Computed values

compound, case, method, remark, "lowest removal energy found among the sites, with any ligands supplied by the surface [eV]"
"initially bare amorphous InGaZnO4, after replacing 6.0 O per nm² by 2 F each", "removal of one surface atom as ZnF2(g), 1.16 nm² cell", r2SCAN+rVV10, not checked against measurements; an upper bound; one patch of a glass that a learned potential made, 3.65
initially bare a-Al2O3 with 14.4 HCl adsorbed per nm², "removal of one surface atom as AlCl3(g), in-plane supercell area: 1.11 nm2", HSE06//r2SCAN+rVV10, "not checked against measurements; a rebuilt layer, which a real surface needn't reach; an upper bound; one patch of a glass that a learned potential made", 1.02
"initially bare TiN(100), after replacing 5.6 N per nm² by 3 Cl each", "removal of one surface atom as TiCl2(g), in-plane supercell area: 0.71 nm2", RPBE//r2SCAN+rVV10, "not checked against measurements; a rebuilt layer, which a real surface needn't reach; an upper bound", 1.90
"initially bare InP(110), after adsorbing 8.2 F per nm²", "removal of one surface atom as PF3(g), 1.47 nm² cell", rev-vdW-DF2//r2SCAN+rVV10, "not checked against measurements; a rebuilt layer, which a real surface needn't reach; an upper bound", 1.02
"initially bare GaAs(110), after adsorbing 13.3 Cl per nm²", "removal of one surface atom as AsCl3(g), 1.35 nm² cell", r2SCAN+rVV10, "not checked against measurements; a rebuilt layer, which a real surface needn't reach; an upper bound", 2.02
"Cu(100) surface carrying 15.8 adsorbed oxygen atoms per nm², with no termination before adsorption", "removal of one surface atom as Cu(g), in-plane supercell area: 1.01 nm2", rev-vdW-DF2//r2SCAN+rVV10, "not checked against measurements; a rebuilt layer, which a real surface needn't reach; an upper bound; its electronic state is in doubt; r2SCAN+rVV10's magnetism here may be an artefact", 4.36
clean p(2×2)-reconstructed Ge(100) surface with asymmetric (buckled) dimers after uptake of 4.7 Cl atoms/nm², "removal of one surface atom as GeCl(g), in-plane supercell area: 1.28 nm2", HSE06//r2SCAN+rVV10, not checked against measurements; an upper bound, 4.49
"GaN(0001), with OH on three in four of the top Ga atoms and H2O on the rest, after adsorbing 5.7 HCl per nm²", "removal of one surface atom as NH3(g), 1.05 nm² cell", RPBE//r2SCAN+rVV10, "not checked against measurements; a rebuilt layer, which a real surface needn't reach; an upper bound; the polar slab has an unscreened field; the starting surface has a lower form", 0.47
"initially clean, siloxane-terminated α-quartz SiO2(0001) with 7.0 O/nm² replaced by Cl (2 Cl per O)", "removal of one surface atom as SiCl4(g), in-plane supercell area: 1.44 nm2", RPBE//r2SCAN+rVV10, "not checked against measurements; a rebuilt layer, which a real surface needn't reach; an upper bound", 2.66
"initially bare Pt(111), after adsorbing 15.0 H per nm²", "removal of one surface atom as PtH(g), 0.80 nm² cell", RPBE//r2SCAN+rVV10, "not checked against measurements; a rebuilt layer, which a real surface needn't reach; an upper bound", 4.59
HCl/AlN(10-10) (6.5 molecules nm⁻² adsorbed on the clean surface), "removal of one surface atom as AlCl3(g), in-plane supercell area: 0.93 nm2", RPBE//r2SCAN+rVV10, not checked against measurements; an upper bound, 4.21
initially clean RuAl(110) after adsorption of 8.0 O atoms per nm², "removal of one surface atom as AlO(g), in-plane supercell area: 1.00 nm2", RPBE//r2SCAN+rVV10, "not checked against measurements; a rebuilt layer, which a real surface needn't reach; an upper bound; r2SCAN+rVV10's magnetism here may be an artefact", 6.83
H-terminated Si0.5Ge0.5(100)-(2×1) (one H per dimer atom) after adsorption of 6.5 O atoms/nm², "removal of one surface atom as GeO(g), in-plane supercell area: 1.23 nm2", HSE06//r2SCAN+rVV10, "not checked against measurements; a rebuilt layer, which a real surface needn't reach; an upper bound; one random arrangement of the alloy", 4.24
"Si(111), with one Cl on each top Si atom, after replacing 5.2 Cl per nm² by F", "removal of one surface atom as SiF4(g), 1.15 nm² cell", rev-vdW-DF2//r2SCAN+rVV10, not checked against measurements; an upper bound, 4.67
restructured bare (010) surface of β-Ga2O3 following adsorption of 14.6 hydrogen atoms per square nanometer, "removal of one surface atom as H2O(g), in-plane supercell area: 1.37 nm2", RPBE//r2SCAN+rVV10, "not checked against measurements; a rebuilt layer, which a real surface needn't reach; an upper bound", 0.16
"Ni(100) surface carrying 12.5 adsorbed nitrogen atoms per nm², with no termination before adsorption", "removal of one surface atom as Ni(g), in-plane supercell area: 0.96 nm2", rev-vdW-DF2//r2SCAN+rVV10, "not checked against measurements; a lower structure may exist; a rebuilt layer, which a real surface needn't reach; an upper bound; its electronic state is in doubt; the slab may be too thin", 5.81
"Mo(100) surface carrying 7.6 adsorbed fluorine atoms per nm², with no termination before adsorption", "removal of one surface atom as Mo(g), in-plane supercell area: 0.79 nm2", r2SCAN+rVV10, not checked against measurements; an upper bound; r2SCAN+rVV10's magnetism here may be an artefact, 6.75
"hydroxylated rutile SnO2(110), with 4.7 terminal OH and 4.7 bridging OH per nm², after adsorbing 0.8 HCl per nm²", "removal of one surface atom as H2O(g), 1.29 nm² cell", RPBE//r2SCAN+rVV10, not checked against measurements; an upper bound; sensitive to the slab's thickness, 0.32
"initially bare MgO(100), after adsorbing 2.8 HF per nm²", "removal of one surface atom as H2O(g), 1.41 nm² cell", r2SCAN+rVV10, "not checked against measurements; a rebuilt layer, which a real surface needn't reach; an upper bound", 2.15
"Al(110) surface carrying 1.1 adsorbed bromine atoms per nm², with no termination before adsorption", "removal of one surface atom as AlBr(g), in-plane supercell area: 0.90 nm2", RPBE//r2SCAN+rVV10, not checked against measurements; an upper bound, 1.76
"W(110) surface carrying 28.3 adsorbed oxygen atoms per nm², with no termination before adsorption", "removal of one surface atom as WO2(g), in-plane supercell area: 0.85 nm2", RPBE//r2SCAN+rVV10, "not checked against measurements; a rebuilt layer, which a real surface needn't reach; an upper bound", 5.87
"4H-SiC(0001), with one H on each top Si atom, after adsorbing 6.1 HF per nm²", "removal of one surface atom as CF4(g), in-plane supercell area: 0.98 nm2", HSE06//r2SCAN+rVV10, "not checked against measurements; a rebuilt layer, which a real surface needn't reach; an upper bound; on the hexagonally stacked one of this polytype's two terraces", 9.31
initially bare rutile-phase TiO2(110) with O replaced by Br (2 Br per O) at an areal density of 5.2 O nm⁻², "removal of one surface atom as TiBr4(g), in-plane supercell area: 1.15 nm2", rev-vdW-DF2//r2SCAN+rVV10, "not checked against measurements; a rebuilt layer, which a real surface needn't reach; an upper bound; sensitive to the slab's thickness", 1.54
"(001) surface of hydroxylated monoclinic HfO2, 7.6 bridging OH groups per nm², following adsorption of 0.9 HCl per nm²", "removal of one surface atom as H2O(g), in-plane supercell area: 1.05 nm2", RPBE//r2SCAN+rVV10, not checked against measurements; an upper bound, 0.58
"F-substituted m-ZrO2(-111), initially bare, with 6.8 O per nm² removed and 2 F added for each", "removal of one surface atom as ZrF4(g), in-plane supercell area: 1.33 nm2", RPBE//r2SCAN+rVV10, not checked against measurements; an upper bound, 0.45
"initially bare CoSi2(111), ending in a Si-Co-Si trilayer, after adsorbing 16.4 F per nm²", "removal of one surface atom as CoF3(g), in-plane supercell area: 1.10 nm2", rev-vdW-DF2//r2SCAN+rVV10, "not checked against measurements; a rebuilt layer, which a real surface needn't reach; an upper bound; r2SCAN+rVV10's magnetism here may be an artefact", 6.58
"Ir(111) surface carrying 1.3 adsorbed chlorine atoms per nm², with no termination before adsorption", "removal of one surface atom as Ir(g), in-plane supercell area: 0.76 nm2", r2SCAN+rVV10, not checked against measurements; an upper bound, 8.91
"Ru(0001) surface carrying 7.9 adsorbed bromine atoms per nm², with no termination before adsorption", "removal of one surface atom as RuBr(g), in-plane supercell area: 0.76 nm2", rev-vdW-DF2//r2SCAN+rVV10, not checked against measurements; an upper bound, 7.17
"HCl/wz-ZnO(10-10) adsorption system (4.5 molecules nm⁻², initially bare surface)", "removal of one surface atom as H2O(g), in-plane supercell area: 1.34 nm2", r2SCAN+rVV10, not checked against measurements; an upper bound, 2.12
reorganized amorphous Ta2O5 surface with OH termination after HF adsorption to a coverage of 6.3 nm⁻², "removal of one surface atom as H2O(g), in-plane supercell area: 1.27 nm2", r2SCAN+rVV10, "not checked against measurements; a rebuilt layer, which a real surface needn't reach; an upper bound; one patch of a glass that a learned potential made", 0.94